Simulation summary

* the reaction cyclo[C(CO)CHCHCHCH]* → cyclo[C(CO)CCHCHCH]* + H* on Pt(111): r²SCAN+rVV10//rev-vdW-DF2 (remark: not checked against measurements) reaction energy (each species adsorbed separately) 0.59 eV
* hydroxylated α-Al2O3(0001) with 15.3 bridging OH per nm², reaction O-WF5* + H2O → O-WF4(OH)* + HF (co-reactant's ligand exchange; following O-H* + WF6 → O-WF5* + HF; the grafted W is bonded to one O of the surface), simulation box cross-sectional area: 1.37 nm2: RPBE//r²SCAN+rVV10 (remark: not checked against measurements; other bonds change too) reaction energy (from the separated reactants to the separated products) 0.30 eV, reaction energy (from the separated reactants to the adsorbed products, before desorption) -0.13 eV, desorption energy of the gaseous product 0.43 eV
* a-WO3, reaction W-O + HF → W-F + H-O of one molecule with one W-O bond, scission of one 1.76 Å bond chosen for its low-energy product, with 5 O around the attacked tungsten and 2 W subtending 126° at the leaving oxygen: PBE0-D3(BJ) on r²SCAN+rVV10 geometries (remark: the same calculation in r2SCAN+rVV10 missed its lab check on reaction energies; a learned potential made the glass; its cells are open ones, with large voids; the search is unsure in glasses with a metal; the molecule falls apart with no barrier) reaction energy (from the free gas and the empty glass, negative if favourable) -1.00 eV
* cyclo[CCCHCHCHCH]* + O* → cyclo[CCCCHCHCH]* + OH* on Rh(100): r²SCAN+rVV10//rev-vdW-DF2 (remark: not checked against measurements) reaction energy (each species adsorbed separately) 1.20 eV
* NH2/NH-terminated a-Si3N4 (4.3 NH2 nm⁻², 4.3 NH nm⁻²), etch step (*N)2(*NH)Si(NH2) + HF(g) + NH3(g) → (*N)2(*NH)SiF + NH3(g) + NH3(g) (HF replacing NH2, with NH3 as the proton's relay), surface Si with pre-reaction bonds to N of 1.71, 1.71, 1.81 and 1.85 Å, of which the 1.71 Å one breaks, lateral cell area 1.16 nm²: rev-vdW-DF2//r²SCAN+rVV10 (remark: not checked against measurements; its edge-sharing tetrahedra may be unusually reactive; one patch of a glass that a learned potential made; one site of one small amorphous model; the surface is metastable, as it has a lower form) reaction energy (from the separated reactants to the separated products) -0.89 eV, reaction energy (from the separated reactants to the adsorbed products, before desorption) -1.63 eV, desorption energy of both gaseous products 0.74 eV
* CH3C(CH2)(CH3)NH2* + O* → CH3C(CH)(CH3)NH2* + OH* on W(110): RPBE//rev-vdW-DF2 (remark: not checked against measurements) reaction energy (each species adsorbed separately) 0.68 eV
* α-cristobalite SiO2(101) with 4.9 single silanols per nm², reaction O-Zr(NMe2)3* + O → O-Zr(NMe2)2(NMeCH2)* + OH (hydrogen abstraction by a radical; following O-H* + Zr(NMe2)4 → O-Zr(NMe2)3* + HNMe2; the grafted Zr is bonded to one O and one OH of the surface), 1.63 nm² cell: HSE06-D3(BJ)//r²SCAN+rVV10 (remark: not checked against measurements; the starting surface has a lower form) reaction energy (from the separated reactants to the separated products, at the best site found) -0.65 eV
* otherwise clean InP(110) surface, reaction H* + H* → H2(g) (recombinative desorption) at two top atoms that face each other across a trough (In-H and P-H), slab model with a 1.47 nm² lateral cell: HSE06-D3(BJ)//r²SCAN+rVV10 (remark: not checked against measurements) reaction energy (to the separated products) -0.02 eV, reaction energy (to the adsorbed products, before desorption) -0.14 eV, desorption energy of the gaseous product 0.12 eV
* the reaction SiH3Br* → SiH3* + Br* on Mo/Si-terminated tetragonal MoSi2(110): rev-vdW-DF2 (remark: not checked against measurements) reaction energy (each species adsorbed separately) -0.12 eV
* reaction Hf(N(CH3)2)3(NH2)* → Hf(N(CH3)2)3(NH)* + H* on Hf/N-terminated HfN(100): rev-vdW-DF2 (remark: this method puts whole depositions too far uphill) reaction energy (each species adsorbed separately) -0.39 eV
* reaction Ir(EtCp)(chd)* + H* → Ir(chd)* + EtCpH* on Ir(211), EtCpH: 1-ethylcyclopentadiene, chd: 1,3-cyclohexadiene: rev-vdW-DF2 (remark: this method puts whole depositions too far uphill; an adsorbate's ring lies on the surface, and has nearly left its metal) reaction energy (each species adsorbed separately) -1.08 eV
* surface reaction SiH2Cl2* → SiHCl2* + H* on silicon-terminated NbSi2(10-12) precovered with 7.8 CH3O/nm², slab area 1.53 × 10⁻¹⁴ cm² per cell: optB88-vdW//rev-vdW-DF2 (remark: not checked against measurements; the surface itself rearranges; an adsorbed state may be short-lived; it may split as it lands) reaction energy (each species adsorbed separately) 0.79 eV
* amorphous La2O3, reaction La-O + H2O → La-OH + H-O of one molecule with one La-O bond, at one 2.34 Å bond picked as typical, with the attacked La bonded to 7 O, and the leaving O to 4 La at angles of 96°, 102° and 102° to the bond: r²SCAN on r²SCAN+rVV10 geometries (remark: the same calculation in r2SCAN+rVV10 missed its lab check on reaction energies; a learned potential made the glass; other bonds change too; the search is unsure in glasses with a metal; the attacked bond doesn't fully break; the search may have missed a lower form) reaction energy (from the free gas and the empty glass, negative if favourable) -0.25 eV
* H-covered Si(110) with one adatom bound to each topmost Si, etch step (*Si)(*SiH)2SiH + F(g) → (*Si)(*SiH)2Si• + HF(g) (F• taking H), simulation box with 1.25 nm² in-plane area: rev-vdW-DF2//r²SCAN+rVV10 (remark: not checked against measurements) reaction energy (from the separated reactants to the separated products) -2.74 eV, reaction energy (from the separated reactants to the adsorbed products, before desorption) -2.94 eV, desorption energy of the gaseous product 0.21 eV
* reaction Ni(Me-amd)2* + O* → Ni(CH3NC(CH3)NCH2)(Me-amd)* + OH* on Ni(111), Me-amd: N,N'-dimethylacetamidinate: r²SCAN+rVV10//rev-vdW-DF2 (remark: this method puts whole depositions too far uphill) reaction energy (each species adsorbed separately) -0.11 eV
* HI(ads) → H(ads) + I(ads) over Mo(110) at 4.5 nm⁻² N(CH3)2 precoverage, slab area 1.12 × 10⁻¹⁴ cm² per cell: r²SCAN+rVV10//rev-vdW-DF2 (remark: not checked against measurements; the layer rearranges into a higher form than its reference, and a lower one may exist) reaction energy (each species adsorbed separately) -2.64 eV
* reaction CH3CH(CH3)CH3* → CH3CH(CH2)CH3* + H* on Al-terminated γ-TiAl(110) precovered with 4.4 Al(CH3) per nm², slab area 1.37 × 10⁻¹⁴ cm² per cell: rev-vdW-DF2 (remark: not checked against measurements) reaction energy (each species adsorbed separately) 0.84 eV
* Co(CO)2(NO)* → Co(CO)2* + NO* on Co(0001): r²SCAN+rVV10//rev-vdW-DF2 (remark: this method puts whole depositions too far uphill; a ligand is bound by another atom than usual) reaction energy (each species adsorbed separately) 0.13 eV
* bromine transfer from adsorbed SiHBr to the Si-terminated HfSi(210) surface (b < c < a setting) to form adsorbed SiH: rev-vdW-DF2 (remark: not checked against measurements) reaction energy (each species adsorbed separately) -0.10 eV
* surface dissociation step CH3CHCC* + * → CH3CCC* + H* on Co/Si-terminated CoSi2(110): RPBE//rev-vdW-DF2 (remark: not checked against measurements) reaction energy (each species adsorbed separately) 0.05 eV
* a-SiO2 (1 OH per 6 Si, Si36O75H6 supercell), reaction Si-O + H2S → Si-SH + H-O of one molecule with one Si-O bond, search over bonds of this kind, lowest result: r²SCAN on r²SCAN+rVV10 geometries (remark: the same calculation in r2SCAN+rVV10 missed its lab check on reaction energies; the glass is a bond-switching model) reaction energy (from the free gas and the empty glass, negative if favourable) 0.47 eV
* otherwise H-covered Ge(001)-2×1, reaction GeH2* → Ge* + H2(g) (elimination from an adsorbed fragment; the group's H leaves with one of its own H atoms) bridging neighbouring atoms of two dimers in one row (Ge and Ge), 2.56 nm² cell: rev-vdW-DF2//r²SCAN+rVV10 (remark: not checked against measurements) reaction energy (to the separated products) 0.30 eV, reaction energy (to the adsorbed products, before desorption) 0.28 eV, desorption energy of the gaseous product 0.02 eV
* the reaction H2* → 2 H* on Al/Rh-terminated RhAl(110) precovered with 4.9 I per nm², 1.01 nm² cell: optB88-vdW//rev-vdW-DF2 (remark: not checked against measurements) reaction energy (each species adsorbed separately) -0.44 eV
* Si0.5Ge0.5(100)-(2×1), with one F on each dimer atom, etch step (*GeF)(*Si)2SiF + F2(g) → (*Si)2SiF2 + *GeF2 (F2 breaking the Si-Ge dimer bond), at the Si that starts bonded to F at 1.59, Si at 2.35, Si at 2.35 and Ge at 2.47 Å, whose 2.47 Å bond breaks, 1.22 nm² cell: r²SCAN+rVV10 (remark: not checked against measurements; one random arrangement of the alloy) reaction energy (from the separated reactants to the product) -7.74 eV